Simulation summary

compound & system & method & remark & migration barrier along [0 0 1] [eV] \\
\hline
monoclinic ZrO$_{2}$ & diffusion of the Y$_{\mathrm{Zr}}$-V$_{\mathrm{Zr}}$ complex, 5- charge state & RPA+ on r²SCAN's orbitals & The guest and the vacancy have formal charges of one sign, so they may repel, and be kept together only by the definition; this method missed its lab check & 2.43 \\